Computed values

formula, system, method, remark, result
SiO2/Al0.25Ga0.75N (polar faces), "model's only N atom bonded to two Ga, one Al and one H in the Al0.25Ga0.75N in a stack", PBEsol on HSE06 geometries, atoms' shifts narrowly missed their lab check; one small model of the interface, initial-state N 1s binding-energy shift (relative to the mean line inside the Al0.25Ga0.75N) 0.15 eV
a-Al2O3/a-Si3N4 stack, model's only N atom bonded to four Si in the amorphous Si3N4 in a stack, PBEsol on HSE06 geometries, atoms' shifts narrowly missed their lab check; one small model of the interface, initial-state N 1s binding-energy shift (relative to the mean line inside the amorphous Si3N4) 1.18 eV